First-principles data

crystal & symmetry & system & functional & remark & work function [eV] \\
\hline
Hf3SnSe6Te2 & - & Br substituting for Te (next to 3 Hf) in a sheet, 1 in 6 & GAM & doubtful & 5.08 \\
Zr2GaN & R3m & (11-20) facet, 6.4 Å thick & DFT-LDA & - & 3.28 \\